Computed values

- the gas-phase dissociation NbI4⁺ → NbI3⁺ + I: ωB97M-V//ωB97X-D3(BJ) (remark: not checked against measurements; includes a large, rough spin-orbit shift; unsure, as CCSD(T) disagrees) ΔE of dissociation at 0 K 2.84 eV
- O_i in a-In-Zn-O (In:Zn = 1:3), at a site where it rests at charge 0 as a peroxide ion, with O bonded to Zn at 1.98 Å, In at 2.13 Å, and O bonded to Zn at 1.95 Å, Zn at 2.16 Å, Zn at 2.19 Å, Fermi level at the conduction band minimum, against ½O2: HSE06 hybrid DFT (remark: a learned potential made the glass; not checked against measurements, and a related check on crystals missed; one site in one model) ΔEf (charge 0) 0.93 eV, ΔEf (charge -2) -0.60 eV
- amorphous InGaZnO4 of low density (4.75 g/cm³), In atom (bonded to 5 O at 2.10 to 2.52 Å), defect-free, quenched sample 1: LAK on r²SCAN geometries (remark: such values missed their lab check, which had only other elements; a learned potential made the glass; the sign means little, as η is near 1) ¹¹⁵In NQCC (C_Q) -125 MHz
- clean CoSi2(111) surface terminated by a Si-Co-Si trilayer, etch step NF3(g) → F (on 1 Si) + NF2 (near the surface, with no covalent bond to it) (NF3 breaking its N-F bond), 1.10 nm² cell: r²SCAN+rVV10 r(F-N) at the TS, bond broken 1.59 angstrom, lower bound on ν‡, the imaginary frequency at the saddle point 424 1/cm
- hydroxylated monoclinic HfO2 (-111) facet with 2.3 terminal OH and 2.3 μ-OH groups per nm², Si atom (in Cl3Si; bonded to 3 Cl, and to 2 O of the surface) of reacted SiCl4 (split into Cl3Si (on Hf and O) and Cl (on Hf)), coverage 0.76 per nm²: r²SCAN ΔSCF on r²SCAN+rVV10 geometries (remark: its lab check passed, but had no case like this; other products may be lower) Si 2p3/2 core-level binding energy (CLBE, from the surface's pre-adsorption vacuum level, aligned to one measured peak) 108.53 eV
- PhEt adsorbed on bare Cu(111), coverage 0.67 per nm², intact: r²SCAN+rVV10 net atoms-in-molecules (Bader) charge on the adsorbate 0.02 e, ΔΦ -0.72 eV
- Co/InSe monolayer with one upper-face Se monovacancy (one Co atom, no substrate): RPBE on r²SCAN+rVV10 geometries (remark: not checked against measurements) through-sheet diffusion barrier from the deepest site 2.00 eV
- RuAl (Pm-3m), step along [011] on the Al-ended (100) surface, unreconstructed, one layer high, from the vicinal (5 -1 1) surface with terraces 10.5 Å wide, lowest-energy edge termination in PBEsol at midway chemical potentials, whose least coordinated atom is Al with 6 neighbours, stoichiometric, mean over the Al atoms with 9 neighbours within 3.09 Å: DFT (PBEsol) outward displacement from the bulk position normal to the vicinal surface -0.17 angstrom, mean signed deviation of bond lengths from their bulk values -2.0 %
- gaseous Co(allyl)(CO)3, name: (allyl)tricarbonylcobalt: ωB97M-V//ωB97X-D3(BJ) change in cation energy upon geometry optimization from the neutral structure -0.70 eV
- gas-phase dissociation InMe(OiPr) → In(OiPr) + CH3: PBE0-D3(BJ)//ωB97X-D3(BJ) (remark: not checked against measurements) bond dissociation energy at 0 K 0.68 eV
- NiAl (Pm-3m), free-standing 1.82 nm thick (110) film, 9 atomic layers, with 8.6 N atoms/nm² adsorbed in an ordered layer on the top face: PBEsol on rescaled r²SCAN geometries (remark: this method missed its lab check on elements' work functions) electron work function W, mean of the top and bottom sides 5.33 eV
- the gas-phase reaction SnH2(NH2Me) → SnH2 + MeNH2: ωB97M-V//PBE0-D3(BJ) (remark: not checked against measurements) bond-breaking enthalpy at 298 K 95.2 kJ/mol, Gibbs free energy of reaction at 298 K and 1 bar 54 kJ/mol, Gibbs free energy of reaction at 500 K and 1 bar 26 kJ/mol, Gibbs free energy of reaction at 700 K and 1 bar -1 kJ/mol